First-principles data

When the Zn(Al)-Zn(Al) complex in wurtzite aluminum nitride in P63mc (defect charge 0, total spin 1, approximate point group Cs) is calculated with r²SCAN on HSE06 geometries (remark: sensitive to the k-mesh), the net spin magnetization summed over all Al sites is 0.01 electrons, the net spin magnetization summed over all N sites is 1.87 electrons and the net spin magnetization summed over all Zn sites is 0.12 electrons.